Computed values

Task: estimate the HSE result for rhombohedral VMoF6 [R-3] (uniaxial strain ∥ [11-20]: +2.25%).
Answer: atomic volume 14.3 Å^3/atom